{"compound": "aqueous [Sn(HSO4)(H2O)4]⁺", "system": "roughly square pyramidal, singlet, ligand bound by 1 sulfuryl O, protonated at sulfuryl O; ligand, in any protonation state: sulfate", "method": "ωB97M-V/SMD//B3LYP-D4 with 12 explicit outer waters", "total IAO charge of the explicit outer hydration shell [e]": 0.47}
{"compound": "[Cr(C3H2O4)(OH)(H2O)3] in water", "system": "octahedral, quartet, ligand bound by 2 carboxyl O; ligand, in any protonation state: malonate", "method": "ωB97M-V/SMD//B3LYP-D4 with 12 explicit outer waters", "total IAO charge of the explicit outer hydration shell [e]": 0.08}
{"compound": "aqueous [Sr(C6H5O2)(H2O)7]⁺ ion", "system": "square antiprismatic, singlet, ligand bound by 1 phenolic O, protonated at phenolic O; ligand, in any protonation state: catecholate", "method": "ωB97M-V/SMD//B3LYP-D4 with 12 explicit outer waters", "total IAO charge of the explicit outer hydration shell [e]": 0.14}
{"compound": "aqueous [Hf(C6H5O7)(H2O)5]⁺ ion", "system": "square antiprismatic, singlet, ligand bound by 1 alcohol O and 2 carboxyl O, protonated at carboxyl O; ligand, in any protonation state: citrate", "method": "ωB97M-V/SMD//B3LYP-D4 with 12 explicit outer waters", "total IAO charge of the explicit outer hydration shell [e]": 0.46}
{"compound": "aqueous [V(C2H4O2)(OH)(H2O)4]²⁺ ion", "system": "octahedral, triplet, ligand bound by 1 carboxyl O, protonated at carboxyl O; ligand, in any protonation state: acetate", "method": "ωB97M-V/SMD//B3LYP-D4 with 12 explicit outer waters", "total IAO charge of the explicit outer hydration shell [e]": 0.68}
{"compound": "[Co(C7H3NO4)(H2O)3] in water", "system": "octahedral, quartet, ligand bound by 2 carboxyl O and 1 ring N; ligand, in any protonation state: dipicolinate", "method": "ωB97M-V/SMD//B3LYP-D4 with 12 explicit outer waters", "total IAO charge of the explicit outer hydration shell [e]": -0.04}
{"compound": "[CrF3(H2O)2]- in aqueous media", "system": "square pyramidal, quintet", "method": "ωB97M-V/SMD//B3LYP-D4 with 12 explicit outer waters", "total IAO charge of the explicit outer hydration shell [e]": -0.20}
{"compound": "aqueous [Ti(C2H8O7P2)(OH)2(H2O)2]²⁺", "system": "octahedral, singlet, ligand bound by 2 phosphoryl O, protonated at alcohol O and phosphoryl O ×4; ligand, in any protonation state: 1-hydroxyethane-1,1-diphosphonate", "method": "ωB97M-V/SMD//B3LYP-D4 with 12 explicit outer waters", "remark": "a species often fell apart among outer waters", "total IAO charge of the explicit outer hydration shell [e]": 0.99}
{"compound": "aqueous [MoO(NH2OH)(OH)3(H2O)]", "system": "octahedral, doublet, ligand bound by 1 O on N, protonated at amine N; ligand, in any protonation state: hydroxylamine", "method": "ωB97M-V/SMD//B3LYP-D4 with 12 explicit outer waters", "total IAO charge of the explicit outer hydration shell [e]": -0.09}
{"compound": "[Zr(C4H2O4)(OH)2(H2O)2] in water", "system": "octahedral, singlet, ligand bound by 2 carboxyl O; ligand, in any protonation state: maleate", "method": "ωB97M-V/SMD//B3LYP-D4 with 12 explicit outer waters", "total IAO charge of the explicit outer hydration shell [e]": 0.18}